Within DFT-HSE06, ordered Sn0.25Ge0.75Se2O6 (space group P-1) is found to have a calculated band gap with spin-orbit coupling of 5.77 eV.